Computed values

We ran PET-OMat-S (machine-learned potential) on tetragonal Cd₂RuZn₄ (I4/mmm) and found that its bulk modulus B0 is 93 GPa.
We ran PBEsol on CdAg5Al10 (Cm) (close pair) (remark: doubtful: the cells may differ in a second way, such as a distortion that only some of them made, so their differences needn't come from the stated change) and found that its binding energy Eb of the defect pair (negative for attraction) is -0.175 eV.
When a Pb dopant on an Ag site (Pb(Ag)) (site 2 of 2) in orthorhombic Ag₃NbSe₂Te₂ (Cmm2) (1 in every 12 substituted) is calculated with r2SCAN, the net spin magnetic moment per cell is 1 μB and the largest atomic spin magnetic moment is 0.263 μB.
When an orthorhombic FeLaSi₂(100) slab (Cmcm) (8.2 Å thick layer) is calculated with r2SCAN, the electronic density of states near the Fermi level (within about 0.2 eV) is 0.521 states/eV per atom, the degree of spin polarisation around EF is -6.39 % and the largest atomic spin magnetic moment is 2.603 μB.
When tetragonal TiVW (P4/nmm) is calculated with PET-OMAD-S (machine-learned potential) (remark: without LO-TO splitting), the maximum zone-center phonon frequency (no LO-TO splitting) is 271 1/cm.
We ran PBEsol on cubic AlAuCuMn (F4̄3m) and found that its electronic density of states near the Fermi level (within about 0.2 eV) is 0.326 states/eV per atom, its Fermi velocity averaged over the Fermi surface is 7.624 10⁵ m/s, its degree of spin polarisation around EF is -4.29 %, its modulus of rigidity (Hill average) is 27.55 GPa, its isotropic Young's modulus in the Voigt–Reuss–Hill (VRH) scheme is 77.69 GPa and its elastic stiffness coefficient c11 is 146.0 GPa.
We ran r2SCAN on a N dopant on an O site (N(O)) in tetragonal CuO₄S (P4̄2c) (1 in every 16 substituted) (remark: doubtful: the cells may differ in a second way, such as a distortion that only some of them made, so their differences needn't come from the stated change) and found that its electronic density of states near the Fermi level (within about 0.4 eV) is 0.051 states/eV per atom and its degree of spin polarisation around EF is -45.72 %.
We ran r2SCAN on the (11-20) surface of SrY2S3 (P-3m1) (5.9 Å film) and found that its calculated band gap is 0.00 eV.
We ran HSE06 on a trigonal BaIrO₆Pt(112̄0) slab (P312) (10.6 Å thick layer) and found that its electron affinity is 4.93 eV.
We ran r²SCAN+SOC on neutral antisite vanadium on the P sublattice (9-fold site) in hexagonal HfP₄V₆ (P6̄m2) (33-atom supercell) (remark: doubtful: the average over energy may be far from the value at the Fermi level itself, and can even change the other way) and found that its electronic density of states near the Fermi level (within about 0.4 eV) is 0.836 states/eV per atom.
We ran PBEsol on Al substituting for Ge in PdPtGe (P63mc) (1 in 12) and found that its electronic density of states near the Fermi level (within about 0.4 eV) is 0.355 states/eV per atom.
When a freestanding sheet of trigonal SSeSnZn (P3m1) (3-layer slab) is calculated with HSE06, the calculated band gap is 1.27 eV.
We ran TM on tetragonal BNi (I4₁/amd) (remark: doubtful: it includes the strain energy of another functional's geometry) and found that its enthalpy of formation is -0.30 eV atom⁻¹. Measurements on BNi (orthorhombic, Cmcm) find a formation enthalpy of -46.4 kJ/mol, or -0.24 eV/atom (298 K).
When trigonal FeO₆RuSr (P312) is calculated with r²SCAN+rVV10, the calculated max. energy gap near EF is 0.258 eV and the calculated HOMO-LUMO gap is 0.258 eV.
When hexagonal CoNb₃S₆ (P6₃22) is calculated with GFN1-xTB (tight binding), the electronic density of states near the Fermi level (within about 0.4 eV) is 0.998 states/eV per atom.
When a Ge dopant on a Ga site (Ge(Ga)) (site 1 of 3) in tetragonal Au₃Ga₄La₂Zn (P4̄m2) (1 in every 16 substituted) is calculated with HISS, the electronic density of states near the Fermi level (within about 0.4 eV) is 0.340 states/eV per atom.
We ran PBEsol on MgZn2-type BaMg₂ and found that its electronic density of states near the Fermi level (within about 0.4 eV) is 0.852 states/eV per atom.
We ran rMS-RPBEl on an Al dopant on a Cd site (Al(Cd)) in cubic CaCdF₆Rb₂ (Fm3̄m) (1 in every 4 substituted) (remark: doubtful: it includes the strain energy of another functional's geometry) and found that its ΔE_sub is -1.59 eV.
When Pt substituting for Fe in Fe2B (I4/mcm) (1 in 16) is calculated with r2SCAN, the electronic density of states near the Fermi level (within about 0.4 eV) is 0.469 states/eV per atom, the degree of spin polarisation around EF is -35.50 %, the net spin magnetic moment per cell is 33.84 μB and the largest atomic spin magnetic moment is 2.449 μB.
We ran rVV10 on a neutral Te-site vacancy (V(Te)) in monoclinic Pt₃S₄Te₂ (C2/m) (27-atom supercell) and found that its electronic density of states near the Fermi level (within about 0.4 eV) is 0.320 states/eV per atom.
We ran LDA on a neutral Mn-on-Mg antisite (next to 2 Ga and 10 Mg) in Mg14MnGa (P-6m2) (48-atom cell) and found that its electronic density of states near the Fermi level (within about 0.4 eV) is 0.514 states/eV per atom, its degree of spin polarisation around EF is -30.05 %, its net spin magnetic moment per cell is 14.19 μB and its largest atomic spin magnetic moment is 3.511 μB.
We ran HSE06 on a rhombohedral CaMgSc₂Zn₄(101̄0) slab (R3̄m) (5.4 Å thick layer) and found that its work function Φ is 3.10 eV.
When YScCSe (P63mc) is calculated with PBEsol, the lowest optical phonon frequency at Γ (imaginary shown as negative) is 83.42 1/cm.
When BaPdCl4 (Pbcn) is calculated with TM, the calculated smallest valence-to-conduction band gap at the same k-point is 1.506 eV.
When orthorhombic Mo₃Ta (Immm) is calculated with PBEsol, the electronic density of states near the Fermi level (within about 0.4 eV) is 0.502 states/eV per atom, the modulus of rigidity (Hill average) is 116.0 GPa, the isotropic Young's modulus in the Voigt–Reuss–Hill (VRH) scheme is 303.7 GPa, the Hill-averaged Poisson ratio is 0.309, the speed of sound (longitudinal, polycrystalline) is 5.833 km/s and the polycrystalline transverse sound velocity is 3.069 km/s.
When monoclinic Fe₃MnNi₃Pt (Cm) is calculated with SevenNet-0 (machine-learned potential) (remark: not the ground state), the average volume per atom is 11.8 Å³ per atom.
When the (001) surface of Au2Pd3Sn2 (C2/m) (13.1 Å film) is calculated with OFR2 (remark: doubtful: it includes the strain energy of another functional's geometry), the surface energy per unit area is 0.90 J/m².
When a tetragonal CoFe₂MnPt₂(110) slab (P4mm) (5.6 Å thick layer) is calculated with PBEsol, the surface energy per unit area is 2.60 J/m².
When neutral antisite Mg on the Ni sublattice (Mg(Ni)) in rhombohedral BMg₂Ni₃ (R3̄m) (24-site supercell, all Δμ = 0 relative to the elemental phases) is calculated with mBEEF (remark: doubtful: it includes the strain energy of another functional's geometry), the E_form is 1.42 eV.
We ran LDA on monoclinic BC₃V₂W₂ (Cm) and found that its electronic density of states near the Fermi level (within about 0.4 eV) is 0.514 states/eV per atom.
When a Ni dopant on a Mg site (Ni(Mg)) in B3 MgSe (1 in every 27 substituted) is calculated with r²SCAN+rVV10, the net spin magnetic moment per cell is 2 μB and the largest atomic spin magnetic moment is 1.395 μB.
We ran r²SCAN+D3(BJ) on a neutral S-site vacancy (V(S)) (site 2 of 6) in trigonal MoS₆Te₂W₃ (P3m1) (36-site supercell, all Δμ = 0 relative to the elemental phases) and found that its E_form is 3.89 eV.